First-principles data

orthorhombic Cu1 S2 Sc1 (space group No. 62)
functional: r²SCAN shifted to the HSE06 gap
na(589 nm): 3.05
real part of the refractive index for E ∥ b at 589 nm: 3.24
nc(589 nm): 3.32